DFT results

At the ωB97X-D3(BJ) level, the gas-phase reaction Ti(N(CH3)2)4 + Si(NH2)4 → Ti(NHSi(NH2)3)(N(CH3)2)3 + HN(CH3)2 (second reactant: a molecular model of an amino group; surface modeled: silicon nitride) (remark: another of the model's groups binds in the highest saddle, which may lie too low) shows a ΔS‡(298 K, 1 bar) relative to separated reactants on the singlet surface of -227.9 J/(mol K) and a ZPE contribution to ΔH‡ relative to the separated reactants on the singlet surface of 3.2 kJ mol⁻¹.